Calculated properties

At the r2SCAN+U level, Ba3YMo2O9 (Cm) shows a Bader volume averaged over Ba sites of 22.3 Å3, a Bader volume averaged over Y sites of 11.7 Å3, a Bader volume averaged over Mo sites of 9.8 Å3 and a Bader volume averaged over O sites of 13.2 Å3.